Q: What does DFT (r2SCAN) give for YLuPdZnO6 [R3]?
A: The ΔHf is -2.36 eV atom⁻¹.

Task: estimate the HSE06+D3(BJ) result for ordered AuPSe₀.₅S₁.₅ [Cm] (remark: doubtful: it includes the strain energy of another functional's geometry).
Answer: ΔHf -0.11 eV atom⁻¹

Task: estimate the DFT (PBEsol) result for SnVSe2Te2 [P3m1] (remark: doubtful: it includes the strain energy of another functional's geometry).
Answer: ΔHf -0.21 eV atom⁻¹

Q: What does DFT (PBEsol) give for NbW2C [Cmcm]?
A: The ΔHf is 0.01 eV atom⁻¹.

Q: What does DFT-LDA give for Co3Al2Ga [P-3m1] (remark: doubtful: it includes the strain energy of another functional's geometry)?
A: The ΔHf is -0.58 eV atom⁻¹.

Task: estimate the PET-OMAD-S (machine-learned potential) result for Ba₂Cu₂STe₂ [C2/m].
Answer: ΔHf -1.10 eV atom⁻¹

Task: estimate the PET-OMat-S (machine-learned potential) result for MgZn3Se2Te2 [Pm].
Answer: ΔHf -0.70 eV atom⁻¹

Task: estimate the DFT (r2SCAN) result for Pb₃Sn₃S₂Se₄ [P-3m1].
Answer: ΔHf -0.55 eV atom⁻¹

Task: estimate the r2SCAN+rVV10 result for Rb₂MnCl₄ [I4/mmm] (remark: doubtful: it includes the strain energy of another functional's geometry).
Answer: ΔHf -2.09 eV atom⁻¹

Q: What does DFT-LDA give for ScPdSn [F-43m]?
A: The ΔHf is -0.88 eV atom⁻¹.

Q: What does WC give for ordered Ta₀.₅Nb₀.₅W₃ [P4/mmm] (remark: doubtful: it includes the strain energy of another functional's geometry)?
A: The ΔHf is -0.08 eV atom⁻¹.

Task: estimate the hybrid DFT (HSE06) result for GaSb₃SeTe₅ [Pm] (remark: doubtful: it includes the strain energy of another functional's geometry).
Answer: ΔHf -0.17 eV atom⁻¹

Q: What does DFT (PBEsol) give for HfPtNiCu [Pmmm]?
A: The ΔHf is -0.51 eV atom⁻¹.

Task: estimate the DFT (PBEsol) result for GaSbO₃ [R3m].
Answer: ΔHf -1.54 eV atom⁻¹

Task: estimate the rMS-RPBEl result for MgSb₂ [I4₁22].
Answer: ΔHf -0.18 eV atom⁻¹

Q: What does hybrid DFT (HSE06) give for Ga3Al2N2P3 [R3m]?
A: The ΔHf is -0.37 eV atom⁻¹.